DFT results

- Zr4GeSb7 (space group Pm), neutral Sb vacancy (site 2 of 7), 24-atom cell, from the pure elements: LDA (remark: doubtful: it includes the strain energy of another functional's geometry) formation enthalpy 2.8 eV
- monoclinic Sn$_2$Si$_3$C$_4$Ge (space group Cm), neutral C monovacancy ($\mathrm{V_{C}}$) (site 2 of 4), 30-atom cell, from the pure elements: LDA (remark: doubtful: it includes the strain energy of another functional's geometry) formation enthalpy 1.0 eV
- rhombohedral indium gallium telluride (InGaTe$_2$) (space group R$\bar{3}$m), neutral In monovacancy ($\mathrm{V_{In}}$), 28-atom cell, from the pure elements: PBEsol+D3(BJ) (remark: doubtful: it includes the strain energy of another functional's geometry) formation enthalpy 0.6 eV
- monoclinic Ge$_2$STe (space group Cm), neutral interstitial Ge ($\mathrm{Ge_{i}}$), 36-atom cell, from the pure elements: MACE-MPA-0 (machine-learned potential) formation enthalpy 0.8 eV
- InSbSe3, neutral Se vacancy (next to 4 In and 2 Sb) in a sheet, 20-atom cell, from the pure elements: GGA-PBEsol formation enthalpy 1.6 eV
- tetragonal zinc chromium oxide (ZnCr$_2$O$_4$) (space group I4$_1$/amd), neutral interstitial O ($\mathrm{O_{i}}$), 28-atom cell, from the pure elements: r²SCAN formation enthalpy 2.4 eV
- monoclinic gallium aluminum nitride (GaAl$_2$N$_3$) (space group Cm), neutral Ga monovacancy ($\mathrm{V_{Ga}}$) (site 2 of 2), 24-atom cell, from the pure elements: LDA (remark: doubtful: it includes the strain energy of another functional's geometry) formation enthalpy 8.1 eV
- GaAlNAs (space group R3m), neutral N vacancy, 28-atom cell, from the pure elements: PET-OMAD-S (machine-learned potential) formation enthalpy 1.4 eV
- PtMoO4 (space group Cmmm), neutral Mo vacancy, 24-atom cell, from the pure elements: GGA-PBEsol formation enthalpy 4.2 eV
- orthorhombic ZrSiO$_4$ (space group Imm2), neutral O monovacancy ($\mathrm{V_{O}}$) (site 2 of 4), 36-atom cell, from the pure elements: RPBE (remark: doubtful: it includes the strain energy of another functional's geometry) formation enthalpy 4.6 eV
- orthorhombic titanium tungsten nitride (TiWN$_2$) (space group Pmm2), neutral Ti on the W site ($\mathrm{Ti_{W}}$), 32-atom cell, from the pure elements: MACE-MPA-0 (machine-learned potential) formation enthalpy -2.3 eV
- trigonal magnesium zinc oxide (MgZn$_2$O$_3$) (space group P3m1), neutral Li interstitial defect ($\mathrm{Li_{i}}$), 48-atom cell, from the pure elements: WC (remark: doubtful: it includes the strain energy of another functional's geometry) formation enthalpy -0.3 eV